Computed values

At the DFT-r2SCAN level, Ca3LaIr8 (space group P3m1) shows a closest Ir–Ir contact distance of 2.61 Å, a nearest-neighbour Ca–Ir distance of 3.09 Å and a nearest-neighbour La–Ir distance of 3.11 Å.

At the DFT-r2SCAN level, Na4ZnP6O18·6H2O (space group P-1) shows a nearest-neighbour H–O distance of 0.97 Å, a nearest-neighbour P–O distance of 1.48 Å, a nearest-neighbour Zn–O distance of 2.06 Å and a nearest-neighbour Na–O distance of 2.33 Å.

At the DFT-r2SCAN level, Os₄Sm₃Ge₁₃ (space group Pm3̄n) shows a nearest-neighbour Os–Ge distance of 2.50 Å, a closest Ge–Ge contact distance of 2.62 Å and a nearest-neighbour Sm–Os distance of 3.21 Å.

At the DFT-r2SCAN level, IrSi₆₄ (space group P4̄3m) shows a closest Si–Si contact distance of 2.32 Å and a nearest-neighbour Ir–Si distance of 2.46 Å.